DFT results

an extra Ni atom in amorphous In2O3 (charge +2, mean over cells) was studied in r2SCAN (remark: a learned potential made the glass), where its Bader charge of Ni at the transition state of migration equals 1.05 e, its M_tot at the migration TS equals 2 μ_B, its nearest-neighbor distance of Ni at the transition state of migration equals 1.77 Å and its E_strain(TS) of the amorphous host, migration equals 3.37 eV.
Within B2GP-PLYP-D3(BJ)//ωB97X-D3(BJ), the gas-phase dissociative ionization e⁻ + Fe(C6H6)(C4H6) → Fe(C6H6)⁺ + 1,3-C4H6 + 2 e⁻ (ligand: butadiene) (remark: not checked against measurements; a structure keeps a stray imaginary mode) is found to have a thermochemical threshold E_th(0 K) of 9.18 eV.
polar orthorhombic (Pca21) Hf0.5Zr0.5O2 with Ba on 6.25% of the cation sites and W on 6.25% of the cation sites (stress-free, one quasi-random Hf14Zr14Ba2W2O64 cell, uniform polarization reversal with the polar and spacer layers swapping roles) was studied in LDA (remark: not checked against measurements), where its polarisation switching barrier equals 24.4 meV per formula unit, its total energy change on polarization reversal with the dopant configuration frozen equals -8.8 meV per formula unit and its half the switched polarization along c equals 54.2 μC/cm².
Within r²SCAN+rVV10//rev-vdW-DF2, HCO on the (10-15) surface of ruthenium precovered with 5.9 C2H5 species per nm² (1.35 nm² cell) (remark: the same calculation in rev-vdW-DF2 missed its lab check on clean surfaces; the layer rearranges into a higher form than its reference, and a lower one may exist; the layer has a lower arrangement that the search missed; the search may have missed a lower arrangement of the layer) is found to have a formation energy relative to CH4(g), H2O(g) and H2(g) of 1.23 eV and an adsorption energy relative to that on the clean surface (positive = destabilized) of 0.58 eV.